[r²SCAN+rVV10] La4InSb2 (#122): elastic shear modulus = 28 GPa, Young's modulus of elasticity = 70 GPa
[r²SCAN+rVV10] Ca2NbO4 (011) surface (#55): surface energy per unit area = 1.14 J/m²
[r2SCAN meta-GGA] PrAuAl2 (#166): volume = 20.5 Å³ per atom
[r2SCAN meta-GGA] CeRh2Au (P4/mmm): net magnetization = 0.00 μ_B/atom
[r2SCAN meta-GGA] HfTi5N6 (131) surface (#12): work function φ = 2.59 eV
[RPBE] CaCu3Ir4O12 (#204), compare: mixture: RPBE band gap = 0.00 eV
[HSE06 hybrid DFT] BeGa2S4 (I-42m): calculated band gap Eg = 3.43 eV
[r2SCAN meta-GGA] ScIn2 (#65): elastic shear modulus = 41 GPa, Young's modulus of elasticity = 102 GPa
[r2SCAN meta-GGA] La2Pd3Sn5 (Ibam): volumetric mass density = 8.38 g/cc, signed distance to the hull of all other phases (positive above) = -6 meV/atom, cohesive energy per atom = 4.44 eV atom⁻¹, Fermi-level density of states = 0.33 per eV per atom
[r²SCANh] CuPS (#62): volume = 17.3 Å³ per atom
[r²SCAN+rVV10] Cd3BeSe4 (#121): hole effective mass in the lightest direction = 0.69 m₀, highest hole effective mass in any crystal direction = 0.72 m₀, splitting between the spin-up and spin-down valence band maxima = 0.00 eV, separation ΔE between the top valence band and the next lower band at the hole band edge = 0.00 eV
[r²SCAN+U] NaCeMo2O8 (#82) (remark: the magnetic order is undecided): maximum local moment m_max = 0.94 μ_B, Js = 0.07 T, energy change from FM to the most stable non-FM ordering = 0.0 meV per magnetic atom